With r²SCAN+U, we obtain for Fe6OF11 (Cm) an on-site magnetic moment m_O of 0.24 μ_B.
Calculations on La2AgZn (P4/mmm) with r2SCAN meta-GGA yield an on-site magnetic moment m_La of 0.07 μ_B.
With r2SCAN meta-GGA, we obtain for V2Co3Pt3 (Pmmm) an on-site magnetic moment m_V of -1.70 μ_B.
With r²SCAN+U, we obtain for AgNiF3 (R-3) an on-site magnetic moment m_Ni of 1.74 μ_B and an on-site magnetic moment m_F of 0.06 μ_B.
With r2SCAN meta-GGA, we obtain for ZrCo4Cu (F-43m) an on-site magnetic moment m_Zr of -0.41 μ_B, an on-site magnetic moment m_Co of 1.72 μ_B and an on-site magnetic moment m_Cu of -0.05 μ_B.
Calculations on Li2EuYF8 (I-4) with r2SCAN meta-GGA yield an on-site magnetic moment m_Eu of 5.90 μ_B.
Calculations on Ca2FeAl2Si4BO16 (P-1) with r²SCAN+U yield an on-site magnetic moment m_Fe of 3.95 μ_B.
Calculations on CsCuVCl6 (C2) with r²SCAN+U+rVV10 yield an on-site magnetic moment m_Cu of -0.57 μ_B and an on-site magnetic moment m_V of 1.72 μ_B.
With r2SCAN meta-GGA, we obtain for Ti3CrNi12 (P4/mmm) an on-site magnetic moment m_Cr of 2.68 μ_B.
With r²SCAN+U, we obtain for Na2CaCoCl6 (R3) an on-site magnetic moment m_Co of 2.70 μ_B.
Calculations on RbIn2CrF6 (Pnnm) with r²SCAN+U yield an on-site magnetic moment m_Cr of 2.42 μ_B.
Calculations on AgMnF4 (I41md) with r²SCAN+U yield an on-site magnetic moment m_Ag of -0.04 μ_B and an on-site magnetic moment m_Mn of 3.33 μ_B.
Calculations on Ti2Pd2In (P4/mbm) with r2SCAN meta-GGA yield an on-site magnetic moment m_Ti of 0.05 μ_B.
Calculations on Fe2Pd8Au (C2/m) with r2SCAN meta-GGA yield an on-site magnetic moment m_Fe of 3.54 μ_B and an on-site magnetic moment m_Au of 0.05 μ_B.
Calculations on SrMn(SO4)2 (R-3) with r²SCAN+U yield an on-site magnetic moment m_Mn of 4.33 μ_B.
Calculations on MnCo5Al6 (Cmmm) with r2SCAN meta-GGA yield an on-site magnetic moment m_Mn of 3.14 μ_B.
With r2SCAN meta-GGA, we obtain for Ca3LaGe2 (Pmc21) an on-site magnetic moment m_La of 0.23 μ_B.
Calculations on NiRh2Pt9 (P4/mmm) with r2SCAN meta-GGA yield an on-site magnetic moment m_Ni of 1.12 μ_B and an on-site magnetic moment m_Rh of 1.04 μ_B.
With r2SCAN meta-GGA, we obtain for CuZnF6 (R-3) an on-site magnetic moment m_Cu of 0.81 μ_B, an on-site magnetic moment m_Zn of -0.10 μ_B and an on-site magnetic moment m_F of 0.04 μ_B.
Calculations on Fe2CrGa (F-43m) with r2SCAN meta-GGA yield an on-site magnetic moment m_Cr of -2.84 μ_B.
With r²SCAN+U, we obtain for TlPbNpBr6 (P-31c) an on-site magnetic moment m_Np of 3.78 μ_B.
With r²SCAN+U, we obtain for CaWF6 (R-3) an on-site magnetic moment m_W of 0.96 μ_B.
Calculations on NbNi7As2 (I4/mmm) with r2SCAN meta-GGA yield an on-site magnetic moment m_Nb of 0.07 μ_B.
With r²SCAN+rVV10, we obtain for KPb2NpBr8 (P2/m) an on-site magnetic moment m_Np of 3.75 μ_B.